Relaxed structures from a DFT study of Ru(PhEt)(chd) adsorbed on Ru(10-15) precovered with 11.8 H per nm²

They can include metastable forms and reference structures, such as a clean host or a free molecule. Learned potentials proposed many of the starting structures, and made any amorphous part.

A slab (C14H38Ru101), relaxed in rev-vdW-DF2 with the first 50 atoms held:
153
Lattice="14.2115 0 0 -6.4626 11.9131 0 0 0 25" pbc="T T F"
Ru 7.378 0.919 6
Ru 6.086 3.301 6
Ru 4.793 5.684 6
Ru 3.501 8.067 6
Ru 2.208 10.449 6
Ru 0.273 0.148 6.134
Ru -1.02 2.53 6.134
Ru -2.312 4.913 6.134
Ru -3.605 7.296 6.134
Ru -4.897 9.678 6.134
Ru 4.793 1.058 6.803
Ru 3.501 3.441 6.803
Ru 2.208 5.824 6.803
Ru 0.916 8.206 6.803
Ru -0.377 10.589 6.803
Ru 11.899 0.287 6.937
Ru 10.607 2.67 6.937
Ru 9.314 5.053 6.937
Ru 8.022 7.435 6.937
Ru 6.729 9.818 6.937
Ru 2.208 1.198 7.607
Ru 0.916 3.581 7.607
Ru -0.377 5.963 7.607
Ru -1.669 8.346 7.607
Ru -2.962 10.729 7.607
Ru 9.314 0.427 7.741
Ru 8.022 2.81 7.741
Ru 6.729 5.192 7.741
Ru 5.437 7.575 7.741
Ru 4.144 9.957 7.741
Ru -0.377 1.338 8.411
Ru -1.669 3.72 8.411
Ru -2.962 6.103 8.411
Ru -4.254 8.485 8.411
Ru -5.547 10.868 8.411
Ru 6.729 0.567 8.544
Ru 5.437 2.949 8.544
Ru 4.144 5.332 8.544
Ru 2.852 7.714 8.544
Ru 1.559 10.097 8.544
Ru 11.25 1.477 9.214
Ru 9.957 3.86 9.214
Ru 8.665 6.242 9.214
Ru 7.372 8.625 9.214
Ru 6.08 11.008 9.214
Ru 4.144 0.706 9.348
Ru 2.852 3.089 9.348
Ru 1.559 5.471 9.348
Ru 0.267 7.854 9.348
Ru -1.026 10.237 9.348
Ru 8.664 1.624 10.033
Ru 7.366 3.989 10.005
Ru 6.079 6.374 10.032
Ru 4.785 8.767 10.024
Ru 3.494 11.14 10.02
Ru 1.566 0.852 10.128
Ru 0.27 3.226 10.12
Ru -1.035 5.607 10.114
Ru -2.323 7.988 10.104
Ru -3.604 10.377 10.118
Ru 6.075 1.766 10.784
Ru 4.79 4.128 10.775
Ru 3.484 6.513 10.771
Ru 2.192 8.89 10.753
Ru 0.898 11.29 10.772
Ru 10.575 5.74 10.919
Ru 13.161 0.974 10.957
Ru 11.874 3.361 10.968
Ru 9.28 8.126 10.966
Ru 8.004 10.5 10.978
Ru 3.477 1.914 11.614
Ru 2.187 4.246 11.611
Ru 0.852 6.667 11.578
Ru -0.392 9.038 11.635
Ru -1.686 11.408 11.607
Ru 10.563 1.106 11.739
Ru 9.302 3.464 11.743
Ru 7.972 5.896 11.739
Ru 6.708 8.246 11.733
Ru 5.397 10.64 11.74
Ru -1.725 6.776 12.344
Ru -2.964 9.169 12.336
Ru 0.909 2.046 12.363
Ru -0.385 4.429 12.373
Ru -4.249 11.569 12.367
Ru 7.965 1.189 12.492
Ru 5.361 5.979 12.503
Ru 2.753 10.74 12.511
Ru 6.685 3.637 12.615
Ru 4.05 8.38 12.552
H 3.818 0.54 13.016
H 1.24 5.229 13.029
H 5.696 7.744 13.146
H -1.369 8.464 13.123
H 9.535 0.502 13.249
Ru 12.61 2.228 13.205
Ru 11.218 4.574 13.15
Ru 9.939 6.946 13.19
Ru 8.756 9.375 13.22
H 4.341 10.075 13.248
Ru 0.277 10.914 13.249
Ru 7.467 11.776 13.203
Ru 4.12 3.808 13.348
Ru 2.779 6.228 13.309
Ru 1.541 8.55 13.277
Ru 5.46 1.327 13.378
H 11.153 1.365 13.445
H 7.217 8.62 13.405
H 5.965 10.973 13.432
H -1.327 5.451 13.607
H -3.856 10.197 13.646
H 1.261 0.674 13.698
H -0.074 3.093 13.69
Ru 8.681 4.71 13.879
H 3.876 7.318 14.113
H 12.986 0.88 14.349
H 11.569 3.163 14.289
H 7.769 10.436 14.327
H 3.119 4.926 14.371
H 1.754 7.131 14.434
H 0.854 9.679 14.454
C 6.7 3.462 14.778
C 6.866 2.003 14.988
H 7.266 6.985 14.976
H 7.901 1.641 15.06
C 5.393 4.027 15.166
C -3.728 7.295 15.236
C 9.205 7.957 15.162
H -1.73 10.491 15.245
H 7.545 4.031 15.291
H -2.8 7.869 15.293
H 9.279 9.049 15.347
C 4.514 1.71 15.416
C 4.312 3.145 15.45
C 10.514 5.872 15.394
C 5.832 1.164 15.52
H 5.358 5.059 15.52
H -2.717 5.385 15.471
H 3.66 1.079 15.669
C 7.973 7.291 15.769
C 9.345 5.172 15.87
H 0.618 11.374 15.854
H 3.428 3.519 15.97
H 9.568 4.206 16.349
C -1.421 10.748 16.273
C -0.316 11.804 16.265
H 7.435 8.03 16.387
C 8.352 6.063 16.609
H -1.063 9.828 16.758
H -2.312 11.092 16.818
H 7.445 5.507 16.895
H 6.388 0.177 17.308
H 8.828 6.398 17.552

A slab (C14H38Ru101), relaxed in rev-vdW-DF2 with the first 50 atoms held:
153
Lattice="14.2115 0 0 -6.4626 11.9131 0 0 0 25" pbc="T T F"
Ru 7.378 0.919 6
Ru 6.086 3.301 6
Ru 4.793 5.684 6
Ru 3.501 8.067 6
Ru 2.208 10.449 6
Ru 0.273 0.148 6.134
Ru -1.02 2.53 6.134
Ru -2.312 4.913 6.134
Ru -3.605 7.296 6.134
Ru -4.897 9.678 6.134
Ru 4.793 1.058 6.803
Ru 3.501 3.441 6.803
Ru 2.208 5.824 6.803
Ru 0.916 8.206 6.803
Ru -0.377 10.589 6.803
Ru 11.899 0.287 6.937
Ru 10.607 2.67 6.937
Ru 9.314 5.053 6.937
Ru 8.022 7.435 6.937
Ru 6.729 9.818 6.937
Ru 2.208 1.198 7.607
Ru 0.916 3.581 7.607
Ru -0.377 5.963 7.607
Ru -1.669 8.346 7.607
Ru -2.962 10.729 7.607
Ru 9.314 0.427 7.741
Ru 8.022 2.81 7.741
Ru 6.729 5.192 7.741
Ru 5.437 7.575 7.741
Ru 4.144 9.957 7.741
Ru -0.377 1.338 8.411
Ru -1.669 3.72 8.411
Ru -2.962 6.103 8.411
Ru -4.254 8.485 8.411
Ru -5.547 10.868 8.411
Ru 6.729 0.567 8.544
Ru 5.437 2.949 8.544
Ru 4.144 5.332 8.544
Ru 2.852 7.714 8.544
Ru 1.559 10.097 8.544
Ru 11.25 1.477 9.214
Ru 9.957 3.86 9.214
Ru 8.665 6.242 9.214
Ru 7.372 8.625 9.214
Ru 6.08 11.008 9.214
Ru 4.144 0.706 9.348
Ru 2.852 3.089 9.348
Ru 1.559 5.471 9.348
Ru 0.267 7.854 9.348
Ru -1.026 10.237 9.348
Ru 8.665 1.622 10.034
Ru 7.365 3.99 10.006
Ru 6.08 6.371 10.035
Ru 4.785 8.764 10.019
Ru 3.496 11.142 10.019
Ru 1.567 0.853 10.13
Ru 0.267 3.226 10.12
Ru -1.034 5.607 10.116
Ru -2.323 7.987 10.102
Ru -3.604 10.377 10.118
Ru 6.077 1.763 10.784
Ru 4.798 4.129 10.774
Ru 3.487 6.502 10.777
Ru 2.189 8.886 10.751
Ru 0.898 11.287 10.772
Ru 10.574 5.74 10.92
Ru 13.163 0.977 10.956
Ru 11.876 3.363 10.972
Ru 9.279 8.125 10.965
Ru 8.004 10.499 10.979
Ru 3.479 1.909 11.612
Ru 2.185 4.243 11.596
Ru 0.853 6.665 11.585
Ru -0.394 9.037 11.63
Ru -1.684 11.403 11.606
Ru 10.564 1.107 11.739
Ru 9.299 3.462 11.743
Ru 7.968 5.892 11.743
Ru 6.705 8.254 11.73
Ru 5.399 10.638 11.738
Ru -1.73 6.78 12.341
Ru -2.965 9.167 12.338
Ru 0.912 2.052 12.366
Ru -0.375 4.43 12.378
Ru -4.249 11.566 12.366
Ru 7.967 1.188 12.493
Ru 5.346 5.987 12.545
Ru 4.044 8.399 12.506
Ru 2.758 10.73 12.511
Ru 6.691 3.625 12.616
H 3.818 0.528 13.014
H 1.076 5.548 13.106
H 5.715 7.714 13.138
H -1.367 8.466 13.125
H 9.536 0.493 13.247
Ru 12.614 2.231 13.206
Ru 11.213 4.574 13.153
Ru 9.933 6.946 13.189
Ru 8.754 9.374 13.22
Ru 0.284 10.901 13.248
Ru 7.466 11.778 13.202
Ru 4.105 3.772 13.34
Ru 2.803 6.186 13.31
Ru 1.577 8.536 13.276
H 4.341 10.078 13.254
Ru 5.46 1.312 13.376
H 11.155 1.368 13.444
H 7.205 8.637 13.402
H 5.969 10.975 13.435
H -1.351 5.436 13.603
H -3.856 10.193 13.648
H 1.261 0.676 13.696
H -0.061 3.097 13.692
Ru 8.682 4.707 13.882
H 4.325 6.484 14.075
H 12.989 0.88 14.35
H 11.571 3.164 14.29
H 2.89 4.724 14.258
H 7.768 10.439 14.325
H 0.91 9.678 14.448
H 2.13 7.306 14.518
C 6.69 3.438 14.782
C 6.859 1.981 14.993
H 7.257 6.975 14.963
H 7.894 1.62 15.069
C 5.382 3.995 15.173
C -3.74 7.293 15.238
C 9.192 7.953 15.157
H -1.725 10.463 15.223
H 7.535 4.011 15.288
H -2.813 7.867 15.297
H 9.265 9.046 15.343
C 4.503 1.683 15.407
C 10.501 5.87 15.404
C 5.823 1.14 15.517
C 4.302 3.119 15.452
H 5.343 5.029 15.518
H -2.73 5.382 15.481
H 3.65 1.049 15.654
C 7.958 7.287 15.759
C 9.333 5.171 15.878
H 0.615 11.355 15.851
H 3.42 3.494 15.976
C -1.423 10.716 16.254
C -0.325 11.778 16.258
H 9.554 4.206 16.36
H 7.414 8.028 16.37
C 8.334 6.064 16.607
H -1.063 9.795 16.735
H -2.32 11.051 16.796
H 7.426 5.508 16.89
H 6.372 0.147 17.303
H 8.803 6.404 17.551

A slab (C14H38Ru101), relaxed in rev-vdW-DF2 with the first 50 atoms held:
153
Lattice="14.2115 0 0 -6.4626 11.9131 0 0 0 25" pbc="T T F"
Ru 7.378 0.919 6
Ru 6.086 3.301 6
Ru 4.793 5.684 6
Ru 3.501 8.067 6
Ru 2.208 10.449 6
Ru 0.273 0.148 6.134
Ru -1.02 2.53 6.134
Ru -2.312 4.913 6.134
Ru -3.605 7.296 6.134
Ru -4.897 9.678 6.134
Ru 4.793 1.058 6.803
Ru 3.501 3.441 6.803
Ru 2.208 5.824 6.803
Ru 0.916 8.206 6.803
Ru -0.377 10.589 6.803
Ru 11.899 0.287 6.937
Ru 10.607 2.67 6.937
Ru 9.314 5.053 6.937
Ru 8.022 7.435 6.937
Ru 6.729 9.818 6.937
Ru 2.208 1.198 7.607
Ru 0.916 3.581 7.607
Ru -0.377 5.963 7.607
Ru -1.669 8.346 7.607
Ru -2.962 10.729 7.607
Ru 9.314 0.427 7.741
Ru 8.022 2.81 7.741
Ru 6.729 5.192 7.741
Ru 5.437 7.575 7.741
Ru 4.144 9.957 7.741
Ru -0.377 1.338 8.411
Ru -1.669 3.72 8.411
Ru -2.962 6.103 8.411
Ru -4.254 8.485 8.411
Ru -5.547 10.868 8.411
Ru 6.729 0.567 8.544
Ru 5.437 2.949 8.544
Ru 4.144 5.332 8.544
Ru 2.852 7.714 8.544
Ru 1.559 10.097 8.544
Ru 11.25 1.477 9.214
Ru 9.957 3.86 9.214
Ru 8.665 6.242 9.214
Ru 7.372 8.625 9.214
Ru 6.08 11.008 9.214
Ru 4.144 0.706 9.348
Ru 2.852 3.089 9.348
Ru 1.559 5.471 9.348
Ru 0.267 7.854 9.348
Ru -1.026 10.237 9.348
Ru 8.665 1.623 10.029
Ru 7.363 3.987 10.005
Ru 6.082 6.377 10.031
Ru 4.788 8.765 10.013
Ru 3.491 11.142 10.015
Ru 1.56 0.849 10.13
Ru 0.264 3.222 10.125
Ru -1.036 5.608 10.119
Ru -2.323 7.985 10.103
Ru -3.605 10.375 10.12
Ru 6.074 1.764 10.791
Ru 4.796 4.134 10.791
Ru 3.491 6.507 10.776
Ru 2.192 8.888 10.754
Ru 0.897 11.288 10.771
Ru 10.574 5.741 10.919
Ru 13.161 0.974 10.954
Ru 11.874 3.363 10.973
Ru 9.284 8.119 10.953
Ru 8 10.508 10.965
Ru 3.485 1.893 11.609
Ru 2.178 4.263 11.592
Ru 0.856 6.662 11.59
Ru -0.395 9.036 11.633
Ru -1.693 11.403 11.608
Ru 10.561 1.107 11.735
Ru 9.297 3.463 11.742
Ru 7.965 5.893 11.738
Ru 6.719 8.262 11.722
Ru 5.395 10.635 11.733
Ru -1.732 6.775 12.345
Ru -2.998 9.174 12.348
Ru 0.896 2.033 12.394
Ru -0.394 4.434 12.384
Ru -4.262 11.529 12.38
Ru 7.975 1.192 12.487
Ru 5.378 6.03 12.533
Ru 4.085 8.409 12.502
Ru 2.757 10.734 12.511
Ru 6.691 3.627 12.621
H 3.847 0.495 13.023
H 2.513 2.88 13.045
H 1.122 5.498 13.091
H -1.396 8.48 13.111
Ru 12.599 2.23 13.207
Ru 11.208 4.575 13.153
Ru 9.912 6.948 13.188
H 5.821 7.802 13.206
Ru 8.7 9.334 13.161
Ru 0.285 10.904 13.246
Ru 7.433 11.738 13.202
H 9.535 0.489 13.252
Ru 2.821 6.216 13.309
Ru 1.584 8.542 13.273
H 4.326 10.08 13.266
Ru 5.478 1.307 13.38
H 11.135 1.38 13.446
Ru 4.133 3.804 13.368
H 5.91 11.006 13.442
H -1.358 5.44 13.618
H -3.819 10.215 13.637
H 1.236 0.635 13.699
H -0.076 3.079 13.698
Ru 8.674 4.712 13.887
H 4.329 6.597 14.049
H 12.964 0.865 14.338
H 11.559 3.164 14.294
H 3.025 4.841 14.339
H 7.6 10.329 14.252
H 0.873 9.659 14.439
H 2.129 7.315 14.519
C 6.679 3.433 14.79
H 7.199 6.989 14.941
C 6.872 1.981 15.004
H 7.912 1.634 15.075
C 9.131 7.97 15.127
C 5.359 3.973 15.179
C -3.793 7.325 15.235
H 7.515 4.019 15.292
H -2.873 7.912 15.299
H 9.195 9.066 15.298
H -1.698 10.441 15.26
C 4.523 1.635 15.413
C 4.289 3.068 15.446
C 10.463 5.905 15.416
C 5.851 1.121 15.527
H -2.766 5.426 15.497
H 5.315 4.992 15.568
H 3.683 0.983 15.661
C 7.899 7.305 15.735
H 0.66 11.341 15.831
C 9.297 5.2 15.885
H 3.402 3.42 15.979
H 7.354 8.048 16.341
C -1.366 10.694 16.282
C -0.272 11.76 16.258
H 9.521 4.242 16.378
C 8.28 6.09 16.593
H -0.99 9.774 16.751
H 7.376 5.526 16.873
H -2.248 11.026 16.85
H 6.448 0.131 17.297
H 8.738 6.441 17.539

A slab (C14H38Ru101), relaxed in rev-vdW-DF2 with the first 50 atoms held:
153
Lattice="14.2115 0 0 -6.4626 11.9131 0 0 0 25" pbc="T T F"
Ru 7.378 0.919 6
Ru 6.086 3.301 6
Ru 4.793 5.684 6
Ru 3.501 8.067 6
Ru 2.208 10.449 6
Ru 0.273 0.148 6.134
Ru -1.02 2.53 6.134
Ru -2.312 4.913 6.134
Ru -3.605 7.296 6.134
Ru -4.897 9.678 6.134
Ru 4.793 1.058 6.803
Ru 3.501 3.441 6.803
Ru 2.208 5.824 6.803
Ru 0.916 8.206 6.803
Ru -0.377 10.589 6.803
Ru 11.899 0.287 6.937
Ru 10.607 2.67 6.937
Ru 9.314 5.053 6.937
Ru 8.022 7.435 6.937
Ru 6.729 9.818 6.937
Ru 2.208 1.198 7.607
Ru 0.916 3.581 7.607
Ru -0.377 5.963 7.607
Ru -1.669 8.346 7.607
Ru -2.962 10.729 7.607
Ru 9.314 0.427 7.741
Ru 8.022 2.81 7.741
Ru 6.729 5.192 7.741
Ru 5.437 7.575 7.741
Ru 4.144 9.957 7.741
Ru -0.377 1.338 8.411
Ru -1.669 3.72 8.411
Ru -2.962 6.103 8.411
Ru -4.254 8.485 8.411
Ru -5.547 10.868 8.411
Ru 6.729 0.567 8.544
Ru 5.437 2.949 8.544
Ru 4.144 5.332 8.544
Ru 2.852 7.714 8.544
Ru 1.559 10.097 8.544
Ru 11.25 1.477 9.214
Ru 9.957 3.86 9.214
Ru 8.665 6.242 9.214
Ru 7.372 8.625 9.214
Ru 6.08 11.008 9.214
Ru 4.144 0.706 9.348
Ru 2.852 3.089 9.348
Ru 1.559 5.471 9.348
Ru 0.267 7.854 9.348
Ru -1.026 10.237 9.348
Ru 8.661 1.623 10.03
Ru 7.363 3.989 10.005
Ru 6.084 6.377 10.034
Ru 4.782 8.765 10.018
Ru 3.489 11.142 10.02
Ru 1.564 0.846 10.13
Ru 0.266 3.221 10.124
Ru -1.037 5.609 10.128
Ru -2.33 7.992 10.109
Ru -3.601 10.373 10.12
Ru 6.074 1.768 10.789
Ru 4.795 4.133 10.791
Ru 3.49 6.514 10.779
Ru 2.189 8.893 10.773
Ru 0.906 11.29 10.77
Ru 10.574 5.74 10.921
Ru 13.162 0.974 10.955
Ru 11.872 3.359 10.973
Ru 9.285 8.122 10.953
Ru 7.998 10.509 10.962
Ru 3.483 1.898 11.608
Ru 2.178 4.266 11.598
Ru 0.856 6.638 11.587
Ru -0.436 9.037 11.601
Ru -1.704 11.399 11.623
Ru 10.556 1.106 11.737
Ru 9.297 3.466 11.739
Ru 7.971 5.902 11.734
Ru 6.72 8.262 11.71
Ru 5.413 10.633 11.725
Ru -1.728 6.785 12.341
Ru -2.997 9.184 12.312
Ru 0.902 2.035 12.391
Ru -0.403 4.415 12.384
Ru -4.26 11.511 12.357
Ru 7.969 1.203 12.488
Ru 5.382 6.029 12.528
Ru 4.112 8.386 12.51
Ru 6.695 3.633 12.625
Ru 2.755 10.753 12.559
H 1.188 5.364 13.037
H -0.083 7.636 13.002
H 3.864 0.438 13.056
H 2.528 2.867 13.051
Ru 12.6 2.219 13.209
Ru 11.208 4.565 13.155
Ru 9.94 6.967 13.176
H 5.837 7.793 13.21
Ru 8.762 9.36 13.161
H 4.397 10.156 13.169
Ru 0.239 10.912 13.232
Ru 7.469 11.731 13.205
H 9.525 0.504 13.275
Ru 2.833 6.219 13.301
Ru 1.532 8.553 13.321
Ru 5.466 1.319 13.376
H 11.142 1.352 13.443
Ru 4.138 3.81 13.374
H 5.952 10.946 13.418
H -1.365 5.427 13.604
H 1.253 0.621 13.71
H -0.076 3.068 13.703
Ru 8.67 4.747 13.884
H 4.268 6.73 14.066
H 2.531 9.751 14.115
H 12.974 0.851 14.332
H 11.548 3.149 14.292
H 0.391 9.434 14.32
H 7.693 10.369 14.292
H 3.077 4.876 14.363
H 2.066 7.294 14.51
C 6.698 3.453 14.786
H 7.93 1.649 15.031
C 6.889 1.997 14.978
H 7.262 7.219 14.972
C 9.257 8.074 15.102
C 5.376 3.988 15.177
C -3.695 7.367 15.198
H 7.532 4.038 15.299
H -2.747 7.909 15.256
H -4.82 9.17 15.259
C 4.547 1.647 15.428
C 10.496 5.946 15.387
H -1.824 10.519 15.36
C 5.877 1.133 15.511
C 4.31 3.079 15.454
H -2.753 5.427 15.476
H 5.331 5.007 15.565
H 3.712 0.995 15.692
C 8.005 7.476 15.745
H 0.638 11.291 15.672
C 9.303 5.29 15.864
H 3.424 3.43 15.988
C -0.228 11.75 16.197
C -1.362 10.738 16.339
H 9.5 4.337 16.38
H 7.53 8.241 16.383
C 8.326 6.223 16.574
H -0.977 9.793 16.748
H 7.392 5.702 16.839
H -2.15 11.104 17.015
H 6.623 0.095 17.202
H 8.795 6.531 17.529

A slab (C14H38Ru101), relaxed in rev-vdW-DF2 with the first 50 atoms held:
153
Lattice="14.2115 0 0 -6.4626 11.9131 0 0 0 25" pbc="T T F"
Ru 7.378 0.919 6
Ru 6.086 3.301 6
Ru 4.793 5.684 6
Ru 3.501 8.067 6
Ru 2.208 10.449 6
Ru 0.273 0.148 6.134
Ru -1.02 2.53 6.134
Ru -2.312 4.913 6.134
Ru -3.605 7.296 6.134
Ru -4.897 9.678 6.134
Ru 4.793 1.058 6.803
Ru 3.501 3.441 6.803
Ru 2.208 5.824 6.803
Ru 0.916 8.206 6.803
Ru -0.377 10.589 6.803
Ru 11.899 0.287 6.937
Ru 10.607 2.67 6.937
Ru 9.314 5.053 6.937
Ru 8.022 7.435 6.937
Ru 6.729 9.818 6.937
Ru 2.208 1.198 7.607
Ru 0.916 3.581 7.607
Ru -0.377 5.963 7.607
Ru -1.669 8.346 7.607
Ru -2.962 10.729 7.607
Ru 9.314 0.427 7.741
Ru 8.022 2.81 7.741
Ru 6.729 5.192 7.741
Ru 5.437 7.575 7.741
Ru 4.144 9.957 7.741
Ru -0.377 1.338 8.411
Ru -1.669 3.72 8.411
Ru -2.962 6.103 8.411
Ru -4.254 8.485 8.411
Ru -5.547 10.868 8.411
Ru 6.729 0.567 8.544
Ru 5.437 2.949 8.544
Ru 4.144 5.332 8.544
Ru 2.852 7.714 8.544
Ru 1.559 10.097 8.544
Ru 11.25 1.477 9.214
Ru 9.957 3.86 9.214
Ru 8.665 6.242 9.214
Ru 7.372 8.625 9.214
Ru 6.08 11.008 9.214
Ru 4.144 0.706 9.348
Ru 2.852 3.089 9.348
Ru 1.559 5.471 9.348
Ru 0.267 7.854 9.348
Ru -1.026 10.237 9.348
Ru 8.666 1.624 10.03
Ru 7.363 3.989 10.005
Ru 6.082 6.37 10.02
Ru 4.785 8.768 10.01
Ru 3.497 11.142 10.018
Ru 1.562 0.846 10.13
Ru 0.265 3.224 10.122
Ru -1.037 5.609 10.118
Ru -2.328 7.987 10.108
Ru -3.609 10.37 10.119
Ru 6.075 1.763 10.788
Ru 4.792 4.134 10.79
Ru 3.491 6.513 10.765
Ru 2.196 8.891 10.768
Ru 0.904 11.291 10.783
Ru 10.576 5.74 10.92
Ru 13.161 0.977 10.952
Ru 11.875 3.362 10.97
Ru 9.28 8.123 10.96
Ru 8 10.499 10.974
Ru 3.484 1.893 11.605
Ru 2.178 4.272 11.601
Ru 0.863 6.656 11.59
Ru -0.405 9.031 11.636
Ru -1.706 11.407 11.605
Ru 10.561 1.111 11.739
Ru 9.301 3.465 11.742
Ru 7.962 5.9 11.738
Ru 6.683 8.239 11.706
Ru 5.4 10.626 11.737
Ru -1.729 6.782 12.349
Ru -2.981 9.166 12.346
Ru 0.899 2.042 12.387
Ru -0.394 4.435 12.381
Ru -4.261 11.538 12.375
Ru 7.973 1.212 12.486
Ru 5.38 6.018 12.495
Ru 4.087 8.389 12.489
Ru 2.765 10.733 12.535
Ru 6.681 3.629 12.621
H 3.847 0.483 13.036
H 2.516 2.905 13.049
H 1.186 5.419 13.07
H -1.369 8.482 13.141
H 9.557 0.511 13.229
Ru 12.601 2.23 13.206
Ru 11.212 4.572 13.153
Ru 9.925 6.939 13.19
Ru 8.692 9.339 13.211
H 4.376 10.084 13.233
Ru 0.268 10.913 13.223
Ru 7.453 11.766 13.2
Ru 2.829 6.241 13.306
Ru 1.556 8.542 13.259
Ru 5.47 1.309 13.374
H 11.145 1.368 13.446
Ru 4.137 3.814 13.376
H 7.117 8.56 13.404
H 5.952 10.976 13.437
H -1.342 5.446 13.613
H -3.908 10.165 13.642
H 1.25 0.655 13.699
H -0.077 3.088 13.696
H 4.421 6.999 13.84
Ru 8.67 4.705 13.878
H 1.73 10.164 14.123
H 12.969 0.872 14.342
H 11.552 3.156 14.29
H 7.721 10.423 14.32
H 3.13 4.915 14.378
H 2.046 7.283 14.507
C 6.688 3.425 14.785
C 6.874 1.969 14.989
H 7.237 6.955 14.975
H 7.914 1.618 15.052
C 5.371 3.97 15.179
C -3.756 7.291 15.238
C 9.17 7.938 15.157
H -1.668 10.416 15.161
H 7.529 4.003 15.29
H -2.834 7.873 15.298
H 9.231 9.033 15.335
C 4.527 1.633 15.415
C 4.298 3.067 15.448
C 10.497 5.868 15.4
C 5.852 1.109 15.512
H -2.73 5.388 15.477
H 5.334 4.988 15.572
H 3.684 0.984 15.665
C 7.943 7.265 15.767
H 0.668 11.326 15.776
C 9.334 5.159 15.871
H 3.414 3.419 15.983
C -1.355 10.652 16.194
C -0.269 11.727 16.209
H 9.561 4.193 16.347
H 7.401 8.002 16.384
C 8.332 6.043 16.609
H -0.979 9.726 16.651
H -2.251 10.964 16.751
H 7.43 5.479 16.896
H 6.445 0.065 17.258
H 8.805 6.383 17.551
